First-principles data

Q: What does HSE give for CaB2TiO6 (space group R-3c)?
A: The calculated minimum direct energy gap is 5.039 eV.